Calculations on PtFe₃Zr₈ (space group C222) with r2SCAN yield an average DOS within approximately ±0.4 eV of the Fermi level of 1.009 states/eV per atom.
Calculations on GaNi₂CoY₄ (space group Pmm2) with r2SCAN yield an average DOS within approximately ±0.4 eV of the Fermi level of 0.831 states/eV per atom and a ΔE_mix vs. Pmm2 Y₄Co₃Ga and Pmm2 Y₄Ni₃Ga of 25.89 meV per atom.
Calculations on Fe substituting for Co (next to 10 Co and 2 Cu) in Co5Cu (space group Pmn21) (10% Fe) with PBEsol yield an average DOS within approximately ±0.4 eV of the Fermi level of 1.004 states/eV per atom, an electron spin polarization in an energy window around E_F of -53.71 %, a net spin magnetisation per cell of 16.71 μ_B and a largest on-site spin moment of 2.435 μ_B.
With PBEsol, we obtain for an iron dopant on an iridium site (4-fold site) in Ir₃MgSr₂Sb₄ (space group C222) (1/9 substitution) an average DOS within approximately ±0.4 eV of the Fermi level of 0.529 states/eV per atom, an electron spin polarization in an energy window around E_F of -15.78 %, a net spin magnetisation per cell of 2.992 μ_B and a largest on-site spin moment of 2.794 μ_B.
Calculations on a manganese dopant on a silicon site in gupeiite (Fe₃Si) (1/8 substitution) with PBEsol yield an average DOS within approximately ±0.4 eV of the Fermi level of 1.001 states/eV per atom, an electron spin polarization in an energy window around E_F of 27.07 %, a net spin magnetisation per cell of 39.53 μ_B and a largest on-site spin moment of 2.448 μ_B.
Calculations on a neutral vacant aluminum site in Al₃CuLa₂ (space group P6₃/mmc) (supercell size: 36 atoms) with SG4 yield an average DOS within approximately ±0.4 eV of the Fermi level of 0.624 states/eV per atom.
Calculations on a nickel dopant on a palladium site in B2 AlPd (1/16 substitution) with HSE12s yield an average DOS within approximately ±0.4 eV of the Fermi level of 0.278 states/eV per atom.
With HISS, we obtain for a platinum dopant on a palladium site in 1T-PdTe₂ (1/9 substitution) an average DOS within approximately ±0.4 eV of the Fermi level of 0.325 states/eV per atom.
With HSE06, we obtain for Ga₂Sc₆O (space group Fm-3m) an average DOS within approximately ±0.4 eV of the Fermi level of 0.816 states/eV per atom.
Calculations on a neutral Sc vacancy in ScCo2In (space group P4/mmm) (32-atom cell) with BEEF-vdW yield an average DOS within approximately ±0.4 eV of the Fermi level of 0.848 states/eV per atom.
Calculations on a neutral vacant strontium site (site 3 of 3) in Au₃Sr₇ (space group P6₃mc) (supercell size: 40 atoms) with r2SCAN yield an average DOS within approximately ±0.4 eV of the Fermi level of 0.756 states/eV per atom.
With AM05, we obtain for Cu₃YO₄ (space group Pm-3n) an average DOS within approximately ±0.4 eV of the Fermi level of 0.396 states/eV per atom.
With PBEsol, we obtain for Sc₃SbSe₂ (space group C2/c) an average DOS within approximately ±0.4 eV of the Fermi level of 0.514 states/eV per atom, an isotropic shear modulus μ (Hill approximation) of 45.06 GPa, an E_VRH of 114.3 GPa, a Poisson's ratio (Voigt–Reuss–Hill average) of 0.268, a longitudinal wave velocity of the polycrystalline aggregate of 5.127 km s⁻¹ and a shear sound speed (polycrystalline) of 2.886 km s⁻¹.
With PBEsol, we obtain for a tellurium dopant on a bismuth site (next to 3 Al and 1 Ga) in ordered Ga₀.₅Al₀.₅Bi (space group R3m) (1/14 substitution) an average DOS within approximately ±0.4 eV of the Fermi level of 0.137 states/eV per atom.
With optB88-vdW, we obtain for a gold dopant on a palladium site in Ni₃PdSc₄ (space group R-3m) (1/4 substitution) an average DOS within approximately ±0.4 eV of the Fermi level of 0.723 states/eV per atom.
With LDA, we obtain for CoTeI (space group Pmmn) an average DOS within approximately ±0.4 eV of the Fermi level of 0.943 states/eV per atom.